Simulation summary

Q: What does r2SCAN+rVV10 give for α-In2Se3-like monolayer Al2O3 (octahedral cations and centred inner anion in AbCaB order, at the ferroelectric lattice) (remark: not checked against measurements)?
A: The energy measured from that of the polar configuration is 22.94 meV per 5-atom cell.

Task: estimate the DFT-r2SCAN result for an O atom (bonded to 3 In and 1 Ga; 2.88 Å from the defect) at an O vacancy holding two H (charge 0; as two H on metals; the missing O was bonded to 3 In and 1 Zn; nearest metals In at 2.0 Å, In at 2.1 Å, Zn at 2.5 Å, In at 2.6 Å and Zn at 3.2 Å) in amorphous InGaZnO_x (In/Ga/Zn molar ratio 2/1/3) (remark: such values missed their lab check; a learned potential made the glass).
Answer: ¹⁷O quadrupolar coupling constant C_Q 3.46 MHz and quadrupolar asymmetry 0.59

Q: What does DFT-HSE06 give for S on N's site in wurtzite AlN [P63mc] (net spin 0 μB at charge +1 and 1 μB at charge 0) (remark: such values missed their lab check)?
A: The reorganization energy in charge state +1, from the optimized geometry of charge state 0 is 1.40 eV, the Huang–Rhys factor S for relaxation in charge state +1 from the geometry of charge state 0 is 24, the effective mode energy in charge state +1, one-dimensional +1/0 configuration coordinate is 53 meV, the effective mode energy in charge state 0, one-dimensional +1/0 configuration coordinate is 54 meV and the emission FWHM at 0 K for hole capture in charge state 0 is 0.70 eV.

Q: What does ωB97X-D3(BJ) give for gaseous WCl5(NiPr2) (name: pentachloro(diisopropylamido)tungsten)?
A: The zero point energy (ZPE) is 5.594 eV.

Task: estimate the r2SCAN ΔSCF on r2SCAN+rVV10 geometries result for a C atom (in C5H5Mn; bonded to H, 2 C and Mn; one of 5 alike) of the adsorbed product of the step O-H* + MnCp2 → O-Mn(C5H5)* + CpH on α-cristobalite SiO2(101) with 4.9 single silanols per nm² (coverage 0.61 per nm²) (remark: its lab check passed, but had no case like this; the product may have lower forms).
Answer: binding energy E_b of the carbon 1s level with respect to the vacuum level of the surface without adsorbates (calibrated to one measured line) 289.71 eV

Task: estimate the G0W0@ωB97X-D3(BJ)//ωB97X-D3(BJ) result for gaseous InCl2(OtBu) (name: (tert-butoxo)dichloroindium) (remark: not checked against measurements).
Answer: binding energy of occupied level 14, counted from the highest, with levels of like energy grouped 22.8 eV, binding energy of occupied level 15, counted from the highest, with levels of like energy grouped 24.1 eV, binding energy of occupied level 16, counted from the highest, with levels of like energy grouped 24.6 eV, binding energy of occupied level 17, counted from the highest, with levels of like energy grouped 25.9 eV, binding energy of occupied level 18, counted from the highest, with levels of like energy grouped 26.0 eV and binding energy of occupied level 19, counted from the highest, with levels of like energy grouped 26.2 eV

Task: estimate the LC-ωPBE-D3(BJ)/SMD//B3LYP-D4 result for Zr-N bond breaking by aqueous HF etchant on surface-oxidized Zr nitride (surface cluster model Zr(OH)3-NHZr(OH)3) (3 additional explicit water molecules, 1 M etchant, pathway in which the metal first binds the incoming group) (remark: this method missed its lab check; the change with temperature is unreliable; the metal has fewer neighbors than in many solids, so may react far more easily than its film; the metal may hold too few waters; ωB97M-V's barriers on metals are below measured ones; forms with a further bridge, which can be much lower, were left out).
Answer: log10 of the Eyring rate constant per bond (s⁻¹) at 80 °C and 1 M etchant 4.2

Q: What does HSE06-D3(BJ)//r2SCAN+rVV10 give for the reaction BH3(g) → BH2* + H* (dissociative adsorption; BH2 goes to the Ge atom and H to the Si atom) at the two atoms of one dimer (bare Si and bare Ge) on clean Si0.5Ge0.5(001)-2×1, strained to the lattice of Si (−2.0%) (2.36 nm² cell) (remark: r2SCAN+rVV10 missed its lab check on barriers; one random arrangement of the alloy)?
A: The E_a from the adsorbed state is 0.12 eV and the E_TS − E(separated reactants) is -1.62 eV.

Q: What does ωB97M-V/C-PCM//B3LYP-D4 give for the reaction in water of the OH⁻ anion with the silicon nitride model compound Si(OH)3-NHSiH3 to break the Si–N bond (no further explicit waters, etchant at 1 mol/L, associative path) (remark: this method missed its lab check; the change with temperature is unreliable; with so few waters the barrier may be far off; ωB97M-V's Si-N barriers are far below those from measured etch rates)?
A: The log10 of the Eyring rate constant per bond (s⁻¹) at 80 °C and 1 M etchant is 3.9.

Task: estimate the r2SCAN+rVV10 result for ferroelectric orthorhombic (Pca2_1) ZrO2 with 3.12% uncompensated oxygen vacancies (per O site) ((111) film, in-plane strain 0% (biaxial), Zr32O62 cell, uniform P → −P path via the tetragonal structure) (remark: this method missed its lab check; real films switch at far lower fields).
Answer: ideal coercive field from the steepest point of the switching energy profile, forward 11.4 MV/cm and backward-switching intrinsic E_c, from the steepest gradient of the energy–polarization path 11.4 MV/cm

Task: estimate the r2SCAN+rVV10 result for a free-standing (001) film of 6 cation layers cut from polar orthorhombic (Pca21) ZrO2 (polar axis c, 1×2 cell, with 1 × (OH⁻ added on the positive face and H⁺ added on the negative face) per 53 Å² cell) (remark: not checked against measurements; includes the effect of the field from its faces' net charge; rough, as the bare film leaves this phase).
Answer: ΔE per surface charge pair added by H2O uptake, vs. the bare slab (negative if favorable) -0.264 eV

Task: estimate the DFT-r2SCAN result for Br interstitial migration in Al3Ru2 [I4/mmm] (highest saddle point along the three-dimensional migration path, Br adjacent to 4 Al and 2 Ru).
Answer: QTAIM atomic charge q(Br) -0.97 e and Bader atomic volume of bromine 17.0 Å^3

Task: estimate the PBEsol on rescaled r2SCAN geometries result for the H_i–P_Mo defect pair in Mo [Im-3m] (108-site cell, d_pair = 2.91 Å, 2 host neighbors in common, CN(H–Mo) = 4) (remark: not checked against measurements).
Answer: binding energy (positive for attraction) 0.060 eV

Q: What does r2SCAN+rVV10//rev-vdW-DF2 give for the H-transfer step from adsorbed COH to the Ir(100) surface, COH* → CO* + H* (remark: not checked against measurements)?
A: The ΔE of reaction with adsorbates at infinite separation is -0.93 eV.

Q: What does PBEsol ΔSCF on r2SCAN+rVV10 geometries give for a surface O atom (bonded to 4 Mg, and to W of the adsorbate; 0.5 Å above the adsorbate-free surface's top heavy atom) beside intact adsorbed W(NtBu)2(NMe2)2 on bare MgO(100) surface (at a coverage of 0.57/nm²) (remark: its lab check passed, but had no case like this)?
A: The binding energy E_b of the oxygen 1s level with respect to the vacuum level of the surface without adsorbates (calibrated to one measured line) is 534.42 eV and the ΔBE(O 1s) vs. the substrate peak is 0.38 eV.

Task: estimate the ωB97M-V//ωB97X-D3(BJ) result for gaseous Fe(CO)4(N2) (name: tetracarbonyl(dinitrogen)iron) (remark: not checked against measurements; the double hybrid and the other functionals disagree).
Answer: VIE 7.89 eV, EA_vert 0.09 eV and AEA to a weakly bound anionic complex of fragments 1.62 eV